crystal; symmetry; case; method; remark; result
Pt₃Se₄Te₂; -; vanadium incorporated on the Pt sublattice (next to 3 Se and 3 Te) in a sheet, 1 in 9; HISS; doubtful; "computed widest DOS gap near the Fermi level EF 1.187 eV; computed energy separation between the highest filled and lowest empty states 0.290 eV"
Fe₂Co₃Ni₂; No. 160; -; PET-OMat-S (machine-learned potential); without LO-TO splitting; maximum zone-center phonon frequency (no LO-TO splitting) 283 1/cm
MgZnS₂(112̄0); No. 156; 3.9 Å film; DFT-HSE06; -; valence band maximum below the vacuum level 7.2 eV
BaPtP2; P2/m; neutral Pt-on-P antisite, 32-atom cell; DFT-r2SCAN; -; average DOS within approximately ±0.4 eV of the Fermi level 0.187 states/eV per atom
TiMoTe₄; No. 164; Se incorporated on the Te sublattice (Se_Te) (site 1 of 4), 1 in 24; r2SCAN+rVV10; -; "lattice parameter along the a axis 3.633 Å; c lattice constant 28.04 Å; average distance from the impurity site to the 3 nearest atoms 2.552 Å; ΔV/V (per-atom volumes) -0.695 %"
Y₃Al(111); No. 221; 10.9 Å film; SCAN+rVV10; -; electron work function 3.6 eV
Mo₂CoNi(100); No. 139; 5.5 Å film; DFT-PBEsol; -; magnetization M 0.1 Bohr magnetons per atom
NbVCu₂Ge₄; No. 99; neutral Cu vacancy (Vac_Cu), 32-atom cell, from the pure elements; vdW-DF-C09; doubtful: it includes the strain energy of another functional's geometry; defect formation energy 0.7 eV